Computed values

LDA gives a film with its surfaces parallel to the (110) planes of ZnNi (t ≈ 12 Å, outermost Zn atoms replaced with Ag) a work function φ of 4.91 eV.
GGA-PBEsol predicts that a (11-20)-oriented TaHfSi₂ surface (space group R-3m) (slab thickness = 3.7 Å) has a work function φ of 4.34 eV.
r2SCAN+rVV10 gives a (100)-oriented PdPtFe₂ surface (space group I4/mmm) (slab thickness = 7.6 Å) a work function φ of 4.78 eV.
GGA-PBE predicts that a film with its surfaces parallel to the (110) planes of Ag₂LiGe (t ≈ 9 Å, outermost Ag atoms replaced with Mg) has a work function φ of 3.68 eV.
vdW-DF-cx gives a (110)-oriented Ni₂PdCo₂ surface (space group I4mm) (slab thickness = 3.5 Å) a work function φ of 4.79 eV.
GGA-PBE predicts that a (010)-oriented CdMg₅ surface (space group C2/m) (slab thickness = 4.8 Å) has a work function φ of 3.49 eV.
GGA-PBE predicts that a (001)-oriented SnGe₃ surface (space group C2/m) (hydrogen-terminated film, 21.5 Å thick) has a work function φ of 4.06 eV.
GGA-PBE predicts that a (11-20)-oriented Al₂InN₂As surface (space group P3m1) (slab thickness = 8.7 Å) has a work function φ of 4.34 eV.
LDA predicts that a (100)-oriented MoW₂Nb₂ surface (space group C2/m) (slab thickness = 19.4 Å) has a work function φ of 3.89 eV.
r²SCAN gives the (110) surface of Fe2CoMn (space group P4/mmm) (5.9 Å film) a work function φ of 4.78 eV.
GGA-PBEsol predicts that a (100)-oriented Ga₂Sc₂Mg surface (space group P4/mbm) (slab thickness = 7.2 Å) has a work function φ of 3.71 eV.
r²SCAN predicts that a (101)-oriented CuAu-type PtNi surface (slab thickness = 13.0 Å) (remark: doubtful) has a work function φ of 5.01 eV.
GGA-PBE predicts that a 2D sheet of In₂Te₂S has a work function φ of 5.24 eV.
GGA-PBE predicts that a (110)-oriented Bi₂In₂Ni₃ surface (space group C2/m) (slab thickness = 7.9 Å) has a work function φ of 4.12 eV.
r²SCAN predicts that a (11-20)-oriented CrAgS₂ surface (space group R3m) (slab thickness = 5.3 Å) has a work function φ of 5.37 eV.
PBE+D2 gives a film with its surfaces parallel to the (110) planes of InAs (t ≈ 13 Å, outermost As atoms replaced with N) a work function φ of 4.55 eV.
revPBE+D3(BJ) predicts that a (111)-oriented In₃Lu surface (space group Pm-3m) (slab thickness = 10.4 Å) has a work function φ of 3.88 eV.
GGA-PBEsol gives a (11-20)-oriented Si₂CGe surface (space group R3m) (slab thickness = 8.8 Å) a work function φ of 4.72 eV.
PBE+D3(BJ) predicts that a 2D sheet of ScCuAsCl (space group R3m) (1 layer thick) (remark: doubtful) has a work function φ of 3.70 eV.
r²SCAN gives a film with its surfaces parallel to the (10-10) planes of MoC (t ≈ 10 Å, outermost C atoms replaced with As) a work function φ of 5.01 eV.
GGA-PBEsol gives a (100)-oriented Al₆ZrHf surface (space group I4mm) (slab thickness = 6.0 Å) a work function φ of 4.37 eV.
optB88-vdW gives a (0001)-oriented Ru₃Re surface (space group P6₃/mmc) (slab thickness = 8.6 Å) a work function φ of 5.23 eV.
GGA-PBE gives a (11-20)-oriented WC-type MoP surface (slab thickness = 4.8 Å) a work function φ of 4.68 eV.
optB86b-vdW predicts that a film with its surfaces parallel to the (100) planes of VO₂ (t ≈ 9 Å, outermost O atoms replaced with Se) has a work function φ of 5.33 eV.